Calculated properties

Compound, Space group, System, Functional, Remark, Electron effective mass [mₑ]
CdZn2S3, "P3m1, #156", (0001) in-plane biaxial strain of -1.6%, DFT (PBE), -, 0.16
B4N3P, "Cm, #8", (001) in-plane biaxial strain of -0.75%, r2SCAN meta-GGA, -, 0.43
In2AlN3, "R3, #146", -, DFT-LDA, -, 0.10
Sb2Ge3O9, -, "isolated sheet, +1% in-plane uniaxial strain perpendicular to the shortest lattice vector", DFT (PBEsol), -, 5.37
ZrSnO4, Pc, -, DFT (PBE), -, 0.53
Al4As3Sb, "Cm, #8", -, BLYP, -, 0.12
Ge2SiN4, "Pm, #6", shear strain of +3.6% between the [001] and [010] directions, DFT (PBE), -, 0.35
anti-Ruddlesden-Popper Ca4Sb2O, I4/mmm, "+1.6% biaxial strain in the (001) plane, other dimensions held", GLLB-SC, -, 0.27
CaPbSn2O6, "Pmm2, #25", -, DFT (PBEsol), -, 0.26
LaYAl2O6, P4/mmm, -, DFT (PBE), -, 0.50
Cd2ZnSe3, Imm2, on the lattice of Cd2ZnS3, DFT (PBE), -, 0.09
Zn3S2Se, "P3m1, #156", -, DFT (PBEsol), -, 0.14
AlBN2, "P-4m2, #115", "-3.6% equibiaxial strain in (001), other strain components zero", r2SCAN meta-GGA, doubtful, 0.39
PbCd2SSe2, "P-3m1, #164", -, DFT (PBE), doubtful: the gap is so narrow that the bands may be inverted, 0.20
MgAl2SiO6, "P-3m1, #164", (0001) in-plane biaxial strain of +3%, r2SCAN meta-GGA, -, 0.44
Pb2ZrGeN4, Cm, -3% biaxial strain in the (100) plane, GLLB-SC, -, 0.49
Hf3TiO8, Amm2, -, DFT (PBEsol), doubtful, 1.40
matlockite-type SrFCl, -, (001) in-plane biaxial strain of -1.2%, DFT (PBEsol), -, 0.54
Ge5HfN8, "Pm, #6", -, DFT (PBEsol), -, 0.25
InS, -, "sheet, +1.5% uniaxial strain in its plane, at right angles to a shortest lattice vector", DFT (PBEsol), -, 0.23
HfGe2TiO8, "Pmm2, #25", -, PBE+D3(BJ), -, 0.39
GeSi5C6, "P3m1, #156", "+3% [11-20] uniaxial strain, lateral dimensions fixed", DFT (PBEsol), -, 0.40
BN (boron nitride), "P-6m2, #187", -, GLLB-SC, "doubtful: the k-points may have missed a band edge, or a crossing of bands", 0.85
Sb2SeTe2, -, "isolated sheet, uniaxial strain of +1.5% parallel to the shortest primitive vector, no Poisson relaxation", DFT (PBEsol), -, 0.10